{"compound": "unfunctionalized NiAl(110)", "system": "ordered monolayer of the alkyne C14H26 (R-C≡CH → RCC* + ½ H2, R = dodecyl)", "method": "r2SCAN+rVV10 on rev-vdW-DF2 geometries", "remark": "this kind of calculation missed its lab check", "grafting density that minimizes the energy per molecule (candidates 3.46 and 4.33) [molecules/nm²]": 4.33}
{"compound": "unfunctionalized RuAl(110)", "system": "ordered monolayer of the carboxylic acid C12H24O2 (R-COOH → RCOO* + ½ H2, R = undecyl)", "method": "BEEF-vdW on rev-vdW-DF2 geometries", "remark": "this kind of calculation missed its lab check; r2SCAN+rVV10's magnetism here may be an artefact", "most favourable monolayer density in terms of energy per molecule (of 3.19, 3.99 and 5.32) [molecules/nm²]": 3.99}
{"compound": "bare (001) surface of the monoclinic polymorph of ZrO2", "system": "ordered monolayer of the carboxylic acid C13H26O2 (R-COOH → RCOO* + H*, R = dodecyl, H* on a surface anion)", "method": "BEEF-vdW on rev-vdW-DF2 geometries", "remark": "this kind of calculation missed its lab check; at one density or more, includes a rearrangement of the surface", "grafting density that minimizes the energy per molecule (candidates 2.48 and 3.73) [molecules/nm²]": 2.48}